Computed values

We ran r2SCAN+rVV10//rev-vdW-DF2 on atomic C adsorbed on Al/Sc-terminated Al3Sc(111) precovered with 14.6 N per nm² (1.16 nm² cell) (remark: the same calculation in rev-vdW-DF2 missed its lab check on clean surfaces; the surface itself rearranges; the layer rearranges into a higher form than its reference, and a lower one may exist; the layer has a lower arrangement that the search missed; may include a further rebuilding of the surface) and found that its formation energy (against CH4(g) and H2(g)) is 0.87 eV.
We ran a collision-limit estimate on CCSD(T)//PBE0-D3(BJ) on the gas-phase reaction [ScH3]2 → 2 ScH3 (remark: not checked against measurements) and found that its log10 of an upper bound on the high-pressure rate constant in s⁻¹ (200 °C) is -10.0, its log10 of an upper bound on the high-pressure rate constant in s⁻¹ (300 °C) is -4.9 and its log10 of an upper bound on the high-pressure rate constant in s⁻¹ (400 °C) is -1.4.
We ran r2SCAN+rVV10 on the reaction N(surface) + 3/2 Cl2(g) → 3 Cl(surface) + 1/2 N2(g) on initially bare TiN(111), ending in Ti, after replacing 6.5 N per nm² by 3 Cl each (0.93 nm² surface cell) (remark: not checked against measurements; a rebuilt layer, which a real surface needn't reach; r2SCAN+rVV10's magnetism here may be an artefact; the slab may be too thin) and found that its mean reaction energy (from zero up to this coverage) is -4.75 eV.
When gaseous PhNO2 (name: nitrobenzene) is calculated with CCSD(T)//ωB97X-D3(BJ), the vertical ionization energy is 10.13 eV, the adiabatic ionization energy is 9.89 eV and the adiabatic electron affinity is 0.96 eV.
When the reaction Si-H + HCl → Si-Cl + H2 of one molecule with one Si-H bond in hydrogenated amorphous silicon carbonitride (SiCN:H) with 39% H (modelled as Si36N22C28H54) (at one 1.49 Å bond picked as typical, with the attacked Si bonded to 2 H and 2 C, and the leaving H to 1 Si) is calculated with PBE0-D3(BJ) on r2SCAN+rVV10 geometries (remark: the glass is a bond-switching model), the calculated gap of the cell at Γ (before the molecule comes) is 5.46 eV, the calculated gap of the cell at Γ (with the molecule beside it, before it reacts) is 5.51 eV, the calculated gap of the cell at Γ (at the transition state) is 4.80 eV and the calculated gap of the cell at Γ (in the product) is 5.48 eV.
When an O atom (bonded to 2 In, 1 Ga and 1 Zn; 2.92 Å from the defect) at an O vacancy holding one H (charge -1; as H on metal; the missing O was bonded to 3 In; nearest metals Ga at 1.6 Å, In at 2.1 Å, In at 2.1 Å, In at 2.2 Å and In at 3.9 Å) in amorphous indium gallium zinc oxide with an atomic ratio of In:Ga:Zn = 10:1:1 is calculated with LAK on r2SCAN geometries (remark: such values missed their lab check; a learned potential made the glass; it may ionize in a larger cell; metals trap two of the electrons, and in HSE06 such forms are almost never as stable as charge +1), the quadrupole coupling C_Q of ¹⁷O is 2.33 MHz.
We ran r2SCAN-D4//PBE0-D3(BJ) on the gas-phase reaction CH2CHCHCCH2 → CH2CCHCCH + H2 (remark: not checked against measurements) and found that its reaction enthalpy at 298 K is 195.4 kJ/mol.
We ran PBE0-D3(BJ)//ωB97X-D3(BJ) on the gas-phase ion-pair formation e⁻ + ZrF4(NHMe2) → ZrF4⁻ + HNMe2⁺ + e⁻ (remark: not checked against measurements) and found that its thermochemical threshold energy at 0 K is 8.57 eV.
We ran r²SCAN on (111) cleavage with Sn replacing Au atoms at the fracture plane in Au (Fm3̄m) (Sn at the cleaved surface after relaxation, Sn areal density 3.39 nm⁻², i.e. 1 per 4 in-plane primitive cells, uncharged cell, interlayer spacing 2.38 Å at the cut) and found that its Bader charge of Sn is 0.76 e, its shortest Sn-Au distance is 2.922 Å and its height of Sn above the outermost host atom is 0.17 Å.
We ran HSE06 on r2SCAN+rVV10 geometries on tetragonal P42/nmc ZrO₂ with Ca substituting 3.12% of the cation sites and charge-compensating vacancies on 1.56% of the O sites (lattice-matched to the polar phase's (111) plane under -1% biaxial strain, own minimum-energy orientation, cation disorder from a single Zr₃₁CaO₆₃ SQS) (remark: not checked against measurements) and found that its highest filled level relative to the polar Pca21 film's (aligned at the anions) is -0.09 eV and its lowest empty level relative to the polar Pca21 film's (aligned at the anions) is 0.43 eV.
When the gas-phase reaction Zn(CF₃)₂⁻ → Zn(CF₃) + CF₃⁻ is calculated with ωB97M-V//ωB97X-D3(BJ) (remark: not checked against measurements), the dissociation energy at 0 K is 2.30 eV.
We ran B2GP-PLYP-D3(BJ)//ωB97X-D3(BJ) on the gas-phase dissociation SnMe(OMe) → SnMe + OCH3 (remark: not checked against measurements) and found that its bond dissociation energy at 0 K is 3.42 eV.
We ran ωB97M-V//ωB97X-D3(BJ) on the gas-phase dissociation CFBr2I⁺ → CFBrI + Br⁺ (remark: not checked against measurements) and found that its dissociation energy at 0 K is 4.48 eV.
We ran transition-state theory on r2SCAN+rVV10 on HCOOH adsorbed on bare Cu(111) (0.88 nm² cell) and found that its Arrhenius activation energy of molecular desorption (250 °C) is 0.52 eV, its log10 of the prefactor of molecular desorption in s⁻¹ (250 °C) is 16.0, its log10 of the rate constant of molecular desorption in s⁻¹ (150 °C) is 9.8, its log10 of the rate constant of molecular desorption in s⁻¹ (250 °C) is 11.0, its log10 of the rate constant of molecular desorption in s⁻¹ (350 °C) is 11.8 and its log10 of the rate constant of molecular desorption in s⁻¹ (450 °C) is 12.3.
We ran PBE0-D3(BJ)//ωB97X-D3(BJ) on the gas-phase dissociative ionization e⁻ + BEt2Cl → BEtCl + C2H5⁺ + 2 e⁻ (remark: not checked against measurements) and found that its thermochemical threshold energy at 0 K is 12.34 eV.
We ran HSE06-D3(BJ)//r2SCAN+rVV10 on the reaction N-H* + MoCl5 → N-MoCl4* + HCl at a full inhibitor layer of benzoic acid (bound by PhCOOH + NH2* → C7H5O2* + NH3; 4.3 per nm²) on amorphous Si₃N₄ with 4.3 NH₂ and 4.3 NH per 100 Å² of surface (1.16 nm² supercell) (remark: not checked against measurements; its edge-sharing tetrahedra may be unusually reactive; one patch of a glass that a learned potential made; the by-product is still bonded; the slab has a lower form) and found that its reaction energy (from the separated reactants to an intermediate that still holds the by-product) is 1.36 eV.
When thermal ALD of PtSi on Si-terminated PtSi(011) (axes b < a < c) from Pt(CH3)3Cp, then Si2Cl6, then H2 (doses: 10 Pa for 2 s then 100 Pa for 10 s then 100 Pa for 10 s, with 5 s purges) is calculated with a mean-field microkinetic model on rev-vdW-DF2 (worse than guessing on published processes) (remark: this model missed its lab check; the model has no sink for the precursor's carbon, so any that stays limits growth; saturation is unsure, as dense layers rebuild the surface; no growth of PtSi, with solid SiC favoured; that may be false, as this functional puts deposition too far uphill; not yet steady), the net Pt growth per cycle (100 °C) is 0.00 atoms/nm² and the net Si growth per cycle (100 °C) is 0.00 atoms/nm².
We ran r2SCAN+rVV10 on a Si dangling bond (backed by two Si and one O) near the interface of SiO2 on Si(001) (model 3) (0.7 Å into the Si from interface 2, total charge 0, reaction: Si• + H2O → Si-OH + H) (remark: one path at one site in one model; the released atom ends up bonded, not free; an end point may not be fully relaxed; not checked against measurements) and found that its forward barrier is 0.06 eV, its reverse barrier is 1.04 eV and its reaction energy (final less initial state) is -0.97 eV.
We ran rev-vdW-DF2//r2SCAN+rVV10 on SiCl₄/wz-ZnO(101̄0) (clean) (coverage 0.75 per nm², reacted: split into SiCl3 (on O and Zn) and Cl (on Zn), 1 Si-Cl bond opened) (remark: not checked against measurements; other products may be lower) and found that its reactive adsorption energy from the gas (negative if exothermic) is -2.36 eV.
When V_O-Si_Hf in ordered Hf₀.₅Zr₀.₅O₂ (Pc) (alloy with ordered site occupancies, energetically preferred defect structure taken separately for each charge) is calculated with HSE (remark: not checked against measurements), the lowest principal value of the elastic dipole (positive if it expands the crystal) (charge 0) is 3.2 eV, the middle principal value of the elastic dipole (positive if it expands the crystal) (charge 0) is 6.5 eV and the highest principal value of the elastic dipole (positive if it expands the crystal) (charge 0) is 10.2 eV.
We ran HSE06 + transition-state theory with r2SCAN prefactors on an O vacancy in amorphous Ga2O3 (180-atom sample no. 8) (remark: a learned potential made the glass; not checked against measurements) and found that its activation energy of the defect's diffusivity (charge +2, 100 to 400 °C) is 1.32 eV and its log10 of the diffusivity's Arrhenius prefactor in cm²/s (charge +2, 100 to 400 °C) is -2.2.
When randomly located nickel vacancy defects (V_Ni) in NiSi₂ (Fm3̄m) (5.8 defects per 100 lattice sites, i.e. 17% of the Ni sublattice) is calculated with GGA-PBEsol, the typical distance from Ni to the nearest Ni is 3.73 Å, the typical distance from Ni to the nearest Si is 2.31 Å and the typical distance from Si to the nearest Si is 2.56 Å.
When the reaction [C5H6O2]H* + Hf(MeCp)2Me(OMe) → [C5H6O2]Hf(MeCp)2(OMe)* + CH4 (Hf(MeCp)2Me(OMe) = methoxo(methyl)bis(methylcyclopentadienyl)hafnium) at a full inhibitor layer of acetylacetone (enol) (bound by Hacac → C5H7O2* + ½ H2; 2.5 per nm²) on clean (0001) surface of ruthenium (1.57 nm² supercell) is calculated with r2SCAN+rVV10, the Bader charge of the reacting O atom at the transition state is -1.24 e, the Bader charge of the reacting H atom at the transition state is 0.49 e, the Bader charge of the reacting Hf atom at the transition state is 2.30 e and the Bader charge of the reacting C atom at the transition state is -0.56 e.
Measurements on VSi2 (P6222) find a work function of 3.2 eV (298 K). We ran RPBE//rev-vdW-DF2 on a (101̄0)-oriented VSi₂ surface (P6₂22) (outer planes as cut: Si/V2/Si/Si2 at depths of 0.0/0.7/1.4/2.0 Å) (remark: not checked against measurements) and found that its work function is 4.2 eV.